Calculations on a heterobilayer of SnSSe over HfSe₂, stacked AbC CaB, with atomic planes Se, Sn, S from the bottom up in the upper layer (stacking listed bottom to top, anions in uppercase, layers strained to a common in-plane lattice constant) with optB86b-vdW (remark: not checked against measurements; sensitive to the choice of valence shells) yield an energy relative to AbC AbC stacking of 82.60 meV per unit cell and an interlayer spacing between the facing atomic planes of 3.665 Å. Calculations on an O atom (bonded to 2 Ga at 1.85 Å and 1 Zn at 1.92 Å; 2.8 Å from the defect's centre; 1.4 Å into the amorphous InGa3Zn2O8 from the interface) at interstitial O (charge -2; 0.8 Å into the amorphous InGa3Zn2O8 from the interface) in a stack of amorphous Al2O3 on amorphous InGa3Zn2O8 with HSE06 ΔSCF (remark: atoms' shifts narrowly missed their lab check; one small model of the interface; includes a wider rearrangement of the stack; atoms move off their sites) yield a core-level O 1s binding-energy shift (relative to the same atom without the defect) of -0.49 eV. With r2SCAN on HSE06 geometries, we obtain for the (Si_{Hf}–S_{O}) defect complex in monoclinic HfO₂ (charge +1, spin 1/2, on the O site with 4 Hf at a mean 2.20 Å, about C1 symmetry, nucleus: Si with 4 O at 1.66 to 1.83 Å and 1 S at 2.18 Å, part of the defect, 2.18 Å from the atom with the most spin) (remark: this charge is never the stable one; the isotropic part lacks core polarization) an isotropic ²⁹Si hyperfine coupling a of 8.63 MHz and an axial ²⁹Si hyperfine coupling b (A∥ = a + 2b) of 0.50 MHz. With G0W0@ωB97X-D3(BJ)//ωB97X-D3(BJ), we obtain for gaseous Co(CO)2(NO)(SMe2) (name: dicarbonyl(dimethyl sulfide)(nitrosyl)cobalt) (remark: not checked against measurements; spin-contaminated) a binding energy of occupied level 31 (counted from the highest, with levels of like energy grouped) of 19.0 eV, a binding energy of occupied level 32 (counted from the highest, with levels of like energy grouped) of 20.2 eV, a binding energy of occupied level 33 (counted from the highest, with levels of like energy grouped) of 20.3 eV, a binding energy of occupied level 34 (counted from the highest, with levels of like energy grouped) of 20.4 eV, a binding energy of occupied level 35 (counted from the highest, with levels of like energy grouped) of 21.8 eV and a binding energy of occupied level 36 (counted from the highest, with levels of like energy grouped) of 23.5 eV.